Simulation summary

| Crystal | Space group | Case | Method | Remark | Result |
|---|---|---|---|---|---|
| trigonal AgCoRu2 (11-20) | P3m1, no. 156 | slab thickness = 5.4 Å | DFT-r2SCAN | doubtful | surface energy 2.27 J/m2 |
| SnInAu2 | - | (11-20) slab, slab thickness of about 8 Å, indexed in the ordered cell, In atoms nearest the surface replaced with Bi | DFT-PBEsol | - | work function 4.17 eV |
| fergusonite NbLuO4 (0 1 0) | C2/c, no. 15 | slab thickness = 16.2 Å | DFT-PBEsol | - | calculated band gap 3.25 eV |
| orthorhombic MoZrHfSi2 | Cmmm, no. 65 | - | PET-MAD-S 1.6 (machine-learned potential) | - | bulk modulus 160 GPa |